Calculated properties

[MACE-MPA-0 (machine-learned potential)] Al2CuCoRu2Ti2 (space group I-4): bulk modulus = 190 GPa
[DFT (PBEsol)] Pb2CaNAs (space group P4/mmm): average DOS within approximately ±0.2 eV of the Fermi level = 0.374 states/eV per atom